DFT results

When GaPd2La5 in I4/mcm, tetragonal is calculated with r2SCAN meta-GGA, the mean Bader charge on lanthanum atoms is 1.03 e, the mean Bader charge on palladium atoms is -1.66 e and the mean Bader charge on gallium atoms is -1.83 e.